DFT results

PdHg(101) (P4/mmm) deposited on SrZnF<sub>4</sub>(101) (I4<sub>1</sub>/a) / r2SCAN+rVV10 / smallest cross-interface atomic separation: 2.31 Å / interface dipole potential: -0.61 eV
Te(10-10) (P3<sub>1</sub>21)/Sc<sub>2</sub>S<sub>3</sub>(001) (Fddd) / r2SCAN+rVV10 with HSE06 band edges / VBM of Te relative to Sc<sub>2</sub>S<sub>3</sub>: 0.97 eV / CBM of Te relative to Sc<sub>2</sub>S<sub>3</sub>: -0.55 eV
Ni<sub>3</sub>In deposited on ZrO<sub>2</sub> / r²SCAN (remark: a learned potential made the glass) / separated-electrode WF: 4.184 eV / unrelaxed work of separation: 0.916 J m⁻²
YMg(111) (Pm-3m) deposited on ZrO<sub>2</sub>(111) (Fm-3m) / r2SCAN+rVV10 / smallest cross-interface atomic separation: 2.00 Å / interface dipole potential: 0.00 eV
F-43m ScPtSb(110) on Pnma YScO3(100) / r2SCAN+rVV10 / work of separation: 1.46 J m⁻² / smallest cross-interface atomic separation: 1.88 Å / interface dipole potential: 0.99 eV
Sb(0001) on a B-type pentoxide-type Ta<sub>2</sub>O<sub>5</sub>(110) substrate / r2SCAN+rVV10 with HSE06 band edges / Schottky barrier height for electrons: 2.42 eV
Co3Zr on amorphous HfO2 / r2SCAN with HSE06 band edges (remark: a learned potential made the glass; doubtful) / Schottky barrier height for holes: 4.036 eV
Ca<sub>2</sub>Nb<sub>2</sub>O<sub>7</sub>(110) (Fd-3m)/CuGaS<sub>2</sub>(110) (I-42d) / r2SCAN+rVV10 with HSE06 band edges / VBM of Ca<sub>2</sub>Nb<sub>2</sub>O<sub>7</sub> relative to CuGaS<sub>2</sub>: -1.27 eV / CBM of Ca<sub>2</sub>Nb<sub>2</sub>O<sub>7</sub> relative to CuGaS<sub>2</sub>: -0.52 eV
Li<sub>2</sub>Te(110) (Fm-3m)/CdTe(110) (F-43m) / r2SCAN+rVV10 with HSE06 band edges / VBM of Li<sub>2</sub>Te relative to CdTe: -0.41 eV / CBM of Li<sub>2</sub>Te relative to CdTe: 1.22 eV
CdS(110) (F-43m)/CuAlTe<sub>2</sub>(110) (I-42d) / r2SCAN+rVV10 (remark: this method missed its lab check) / CBM of CdS relative to CuAlTe<sub>2</sub>: -1.63 eV
interfacial La occupying the Ni site in the NiSi<sub>0.5</sub>Ge<sub>0.5</sub>(010)/Si<sub>0.5</sub>Ge<sub>0.5</sub>(001) junction, 1.62·10¹⁴ at./cm² / r²SCAN (remark: another sort of site lies lower; a nearly equal site gives another shift; an idealized interface; this method failed its lab check) / interface segregation energy with respect to a bulk-like site in NiSi<sub>0.5</sub>Ge<sub>0.5</sub>: -2.21 eV / ΔΦ<sub>Bn</sub> (doped − undoped): 0.01 eV
Ge<sub>0.59375</sub>Si<sub>0.40625</sub>–Ge<sub>0.375</sub>Si<sub>0.625</sub> heterointerface, pseudomorphic on Ge(001) / HSE06+SOC / CBM of Ge0.375Si0.625 relative to Ge0.59375Si0.40625: -0.215 eV / VBM of Ge0.59375Si0.40625 relative to Ge0.375Si0.625: 0.107 eV / calculated E<sub>g</sub>(Ge0.59375Si0.40625): 0.710 eV / calculated E<sub>g</sub>(Ge0.375Si0.625): 0.602 eV
Co<sub>2</sub>FeAl(111) (Fm-3m) deposited on As<sub>2</sub>Te<sub>3</sub>(100) (C2/m) / r2SCAN+rVV10 (remark: this method failed a lab check: work of separation) / work of separation: 3.37 J m⁻²
R-3m KYS2(0001) on F-43m BN(110) / r2SCAN+rVV10 / work of separation: 0.28 J m⁻² / smallest cross-interface atomic separation: 2.95 Å / interface dipole potential: -1.93 eV
P in place of Ge or Si at the interface of Ge on Si(111), 1.95×10¹⁴ per cm² / HSE06 / segregation energy from bulk Si: 0.02 eV / segregation energy from bulk Ge: -0.31 eV / E(impurity in Ge) − E(impurity in Si): 0.33 eV
Co(0001) on a zircon-type ZrSiO<sub>4</sub>(101) substrate / r2SCAN+rVV10 with HSE06 band edges / Schottky barrier height for electrons: 3.01 eV